First-principles data

We ran binary-encounter-Bethe (BEB) theory on G0W0 levels//ωB97X-D3(BJ) on gaseous CF3OCF3 (name: bis(trifluoromethyl) ether) (remark: not checked against measurements) and found that its peak position of the electron-impact ionization cross section is 122 eV.